* zinc blende SiC, F substituting for C, total magnetization (μB): 1 for q = +2, 0 for q = +1: DD-r2SCAN configuration-coordinate difference ΔQ between the q = +2 and q = +1 equilibrium geometries 4.40 amu^½ Å, largest single-atom relaxation between charge states +2 and +1 0.72 Å
* β-Si3N4 (P63/m), P on Si's site next to interstitial O, net spin 0 μB at charge +1 and 1 μB at charge 0, in a metastable form at charge 0: HISS (remark: the pair isn't bound at some charges) configuration-coordinate difference ΔQ between the q = +1 and q = 0 equilibrium geometries 1.98 amu^½ Å, largest single-atom relaxation between charge states +1 and 0 0.23 Å
* A-type La2O3, Cr substituting for La, total magnetization (μB): 5 for q = -2, 4 for q = -3: DD-r2SCAN (remark: one charge is never the lowest (negative U); the spin is unsure; it has rearranged away from the named sites) configuration-coordinate difference ΔQ between the q = -2 and q = -3 equilibrium geometries 6.68 amu^½ Å, largest single-atom relaxation between charge states -2 and -3 0.56 Å
* α-Al2O3 (R-3c), F on O's site next to a vacancy of O, net spin 0 μB at charge +1 and 1 μB at charge 0, in a metastable form at charge +1: DD-r2SCAN configuration-coordinate difference ΔQ between the q = +1 and q = 0 equilibrium geometries 2.95 amu^½ Å, largest single-atom relaxation between charge states +1 and 0 0.43 Å
* alpha-quartz SiO2 (P3_221, trigonal), Si vacancy neighboring interstitial H, net spin moment of 1 μB for the 0 charge state and 0 μB for the -1, metastable (not ground-state) structure at 0 and -1: HSE06 configuration-coordinate difference ΔQ between the q = 0 and q = -1 equilibrium geometries 3.08 amu^½ Å, largest single-atom relaxation between charge states 0 and -1 0.41 Å
* rutile SnO2, Re substituting for Sn, total magnetization (μB): 0 for q = +3, 1 for q = +2: r²SCAN (remark: one charge would lose its carrier to a band) configuration-coordinate difference ΔQ between the q = +3 and q = +2 equilibrium geometries 1.99 amu^½ Å, largest single-atom relaxation between charge states +3 and +2 0.09 Å
* monoclinic ZrO2 (P2_1/c, monoclinic), Ir substituting for Zr, total magnetization (μB): 0 for q = -1, 1 for q = -2: HISS (remark: one charge is never the lowest (negative U)) configuration-coordinate difference ΔQ between the q = -1 and q = -2 equilibrium geometries 14.77 amu^½ Å, largest single-atom relaxation between charge states -1 and -2 1.00 Å
* bixbyite In2O3, Se substituting for O, total magnetization (μB): 1 for q = +1, 0 for q = 0: r²SCAN (remark: one charge is never the lowest (negative U)) configuration-coordinate difference ΔQ between the q = +1 and q = 0 equilibrium geometries 3.72 amu^½ Å, largest single-atom relaxation between charge states +1 and 0 0.26 Å
* hexagonal GaN, F substituting for N neighboring S substituting for N, M_tot = 0 μ_B at q = +3, M_tot = 1 μ_B at q = +2, metastable state at q = +3: HSE06 (remark: one charge is never the lowest (negative U); the pair isn't bound at some charges) configuration-coordinate difference ΔQ between the q = +3 and q = +2 equilibrium geometries 4.06 amu^½ Å, largest single-atom relaxation between charge states +3 and +2 0.62 Å
* anatase TiO2 (I41/amd), vacancy of Ti, net spin 0 μB at charge -2 and 1 μB at charge -3, in a metastable form at charge -2: r²SCAN (remark: one charge is never the lowest (negative U)) configuration-coordinate difference ΔQ between the q = -2 and q = -3 equilibrium geometries 5.11 amu^½ Å, largest single-atom relaxation between charge states -2 and -3 0.99 Å
* ZB GaAs, Be substituting for Ga neighboring an As vacancy, M_tot = 0 μ_B at q = 0, M_tot = 1 μ_B at q = -1, metastable state at q = 0: DD-r2SCAN (remark: one charge is never the lowest (negative U)) configuration-coordinate difference ΔQ between the q = 0 and q = -1 equilibrium geometries 5.34 amu^½ Å, largest single-atom relaxation between charge states 0 and -1 0.59 Å
* Ga_i near the amorphous SiO2/amorphous InGaZnO4 interface, model 2, depth of 2.3 Å in amorphous SiO2 from interface 2, 5 O neighbor(s) in charge state +3, 1 O neighbor(s) in charge state +1: HSE06 (remark: one site in one model; a metastable level; its depth differs with its charge; this method missed its lab check; includes rebonding) configuration-coordinate difference ΔQ between the +2 and +1 charge states 22.6 amu^½ Å
* cubic diamond (C), Zr substitutional, total magnetization (μB): 0 for q = 0, 1 for q = -1: HISS configuration-coordinate difference ΔQ between the q = 0 and q = -1 equilibrium geometries 4.43 amu^½ Å, largest single-atom relaxation between charge states 0 and -1 0.43 Å
* m-HfO2, S substituting for O neighboring an O vacancy, on O bonded to 3 Hf at 2.08 Å on average and O bonded to 3 Hf at 2.08 Å on average, magnetization 0 μB per cell at charge +2 and 1 μB per cell at charge +1, not the lowest-energy form at charge +1: r²SCAN (remark: it has rearranged away from the named sites) configuration-coordinate difference ΔQ between the q = +2 and q = +1 equilibrium geometries 4.10 amu^½ Å, largest single-atom relaxation between charge states +2 and +1 0.29 Å
* ZnGaInO4 (P2/m, monoclinic), N substituting for O neighboring Sn substituting for Ga, cation-ordered structure, O site coordinated by 2 Ga + 2 Zn, average distance 2.03 Å, total magnetic moment 1 μB for q = +1 and 0 μB for q = 0, metastable configuration for q = 0: DD-r2SCAN configuration-coordinate difference ΔQ between the q = +1 and q = 0 equilibrium geometries 3.52 amu^½ Å, largest single-atom relaxation between charge states +1 and 0 0.25 Å
* interstitial H near the interface of orthorhombic Hf0.5Zr0.5O2(100) on amorphous SiO2, 1.8 Å into the amorphous SiO2 from interface 1, bonded to 1 O at charge +1, bonded to 1 Si at charge -1: HSE06 (remark: one site in one model; this method missed its lab check; includes rebonding) configuration-coordinate difference ΔQ between the +1 and -1 charge states 7.7 amu^½ Å
* diamond cubic Si (Fd-3m), Sb on Si's site next to Zn on Si's site, net spin 1 μB at charge 0 and 0 μB at charge -1: HISS configuration-coordinate difference ΔQ between the q = 0 and q = -1 equilibrium geometries 1.49 amu^½ Å, largest single-atom relaxation between charge states 0 and -1 0.10 Å
* rock salt MgO, Ag substituting for Mg, total magnetization (μB): 1 for q = 0, 0 for q = -1: r²SCAN configuration-coordinate difference ΔQ between the q = 0 and q = -1 equilibrium geometries 1.33 amu^½ Å, largest single-atom relaxation between charge states 0 and -1 0.12 Å
* wurtzite AlN (P63mc), Hf on Al's site, net spin 0 μB at charge +1 and 1 μB at charge 0: HISS configuration-coordinate difference ΔQ between the q = +1 and q = 0 equilibrium geometries 2.17 amu^½ Å, largest single-atom relaxation between charge states +1 and 0 0.13 Å
* zinc blende GaP (F-43m, cubic), Ga vacancy, total magnetization (μB): 3 for q = 0, 2 for q = -1: HSE06 (remark: the spin is unsure) configuration-coordinate difference ΔQ between the q = 0 and q = -1 equilibrium geometries 2.98 amu^½ Å, largest single-atom relaxation between charge states 0 and -1 0.23 Å
* diamond-cubic Ge (Fd-3m, cubic), B substitutional neighboring a S substitutional, total magnetization (μB): 0 for q = +1, 1 for q = 0: r²SCAN configuration-coordinate difference ΔQ between the q = +1 and q = 0 equilibrium geometries 3.10 amu^½ Å, largest single-atom relaxation between charge states +1 and 0 0.22 Å
* quartz-type GeO2, Mg substituting for Ge, M_tot = 4 μ_B at q = +2, M_tot = 3 μ_B at q = +1, metastable state at q = +1: HISS (remark: it has rearranged away from the named sites; the same atoms are lower as another defect; the spin is unsure) configuration-coordinate difference ΔQ between the q = +2 and q = +1 equilibrium geometries 3.17 amu^½ Å, largest single-atom relaxation between charge states +2 and +1 0.24 Å
* hydrogen interstitial close to the amorphous La2O3/amorphous SiO2 interface, on the a-SiO2 side, 3.5 Å from interface 2, bonds: 1 O at charge +1, 1 Si at charge -1: HSE06 (remark: one site in one model; a metastable level; its depth differs with its charge; this method missed its lab check; includes rebonding) configuration-coordinate difference ΔQ between the 0 and -1 charge states 9.6 amu^½ Å
* cubic Y2O3 (Ia-3, cubic), Co substituting for Y, at the Y site with 6 O neighbors (average distance 2.28 Å), spin moment 3 μB in the -1 charge state and 2 μB in the -2 charge state, with the -1 charge state in a metastable structure: r²SCAN configuration-coordinate difference ΔQ between the q = -1 and q = -2 equilibrium geometries 6.81 amu^½ Å, largest single-atom relaxation between charge states -1 and -2 0.82 Å
* BN (F-43m, cubic), interstitial H, M_tot = 1 μ_B at q = 0, M_tot = 0 μ_B at q = -1, metastable state at q = -1: DD-r2SCAN configuration-coordinate difference ΔQ between the q = 0 and q = -1 equilibrium geometries 0.89 amu^½ Å, largest single-atom relaxation between charge states 0 and -1 0.17 Å
* ordered Hf0.5Zr0.5O2 (Pc, monoclinic), C substituting for O, at an O site coordinated by 1 Hf and 2 Zr (mean distance 2.11 Å), magnetic moment 0 μB in charge state 0 and 1 μB in charge state -1, metastable configuration in charge state -1: HSE06 (remark: one charge is never the lowest (negative U)) configuration-coordinate difference ΔQ between the q = 0 and q = -1 equilibrium geometries 5.62 amu^½ Å, largest single-atom relaxation between charge states 0 and -1 0.65 Å
* sphalerite ZnTe, Cl substituting for Te, total magnetization (μB): 1 for q = 0, 0 for q = -1: DD-r2SCAN (remark: one charge is never the lowest (negative U)) configuration-coordinate difference ΔQ between the q = 0 and q = -1 equilibrium geometries 16.75 amu^½ Å, largest single-atom relaxation between charge states 0 and -1 1.38 Å
* interstitial Cu near the interface of SiO2 on Si(001) (model 2), 2.7 Å into the Si from interface 1, bonded to 1 O + 6 Si at charge +1, bonded to 1 O + 1 Si at charge -1: HSE06 (remark: one site in one model; includes a wider rearrangement of the stack; its depth differs with its charge; includes rebonding) configuration-coordinate difference ΔQ between the +1 and -1 charge states 23.0 amu^½ Å
* zinc blende Si0.5Ge0.5, Sb substituting for Si neighboring a Si vacancy, ordered alloy, total magnetic moment 1 μB for q = 0 and 2 μB for q = -1: HSE06 (remark: the same atoms are lower as another defect; the spin is unsure) configuration-coordinate difference ΔQ between the q = 0 and q = -1 equilibrium geometries 2.52 amu^½ Å, largest single-atom relaxation between charge states 0 and -1 0.15 Å
* tetragonal SrTiO3 (I4/mcm), Hg on Ti's site, net spin 0 μB at charge +2 and 1 μB at charge +1: HSE06 (remark: one charge is never the lowest (negative U); depends on the cell's size; may include a distortion of the host itself) configuration-coordinate difference ΔQ between the q = +2 and q = +1 equilibrium geometries 1.88 amu^½ Å, largest single-atom relaxation between charge states +2 and +1 0.14 Å
* an O dangling bond (backed by two Hf) near the interface of amorphous HfO2 on monolayer WS2, 1.2 Å into the amorphous HfO2 from interface 1: HSE06+D3(BJ) (remark: one site in one model; a metastable level; this method missed its lab check; includes rebonding) configuration-coordinate difference ΔQ between the +1 and 0 charge states 8.9 amu^½ Å
* Zn substituting for Hf near the a-HfO2/a-In3GaZn2O8 interface, 1.7 Å deep in the a-HfO2 layer measured from interface 2, bonded to 6 O: HSE06 (remark: one site in one model; involves a charge at which the stack's own anions bond to each other; not converged with the cell's size; this method missed its lab check; includes rebonding) configuration-coordinate difference ΔQ between the 0 and -2 charge states 22.0 amu^½ Å